First-principles data

Crystal	Symmetry	System	experimental value	Functional	Result
BiMn2O2(PO4)	#62	calculated at 300 K	-	r2SCAN+U	lattice thermal conductivity κ_L 2.0 W/mK; lattice thermal conductivity without isotope scattering 2.0 W/mK; phonon thermal conductivity κ_ph in grains of size 100 nm 1.7 W/mK; lattice heat diffusivity 0.86 mm²/s; mode-heat-capacity-weighted average anharmonic linewidth as a percentage of frequency 3.5
CuZn(OH)3Cl	#11	calculated at 300 K	-	r2SCAN+rVV10	lattice contribution to the thermal conductivity parallel to a 4.9 W/mK; κ_ph ∥ c 1.9 W/mK
α-cristobalite SiO2	-	calculated at 300 K	thermal conductivity = 6 W/(m K) (α-cristobalite, 298 K, approximate value)	r²SCAN	lattice thermal conductivity κ_L 8.0 W/mK; lattice thermal conductivity without isotope scattering 8.0 W/mK; phonon thermal conductivity κ_ph in grains of size 100 nm 6.9 W/mK; lattice heat diffusivity 4.7 mm²/s; mode-heat-capacity-weighted average anharmonic linewidth as a percentage of frequency 2.7
BSeF	#160	calculated at 600 K	-	r2SCAN+rVV10	lattice contribution to the thermal conductivity parallel to a 9.3 W/mK; κ_lat (b axis) 9.3 W/mK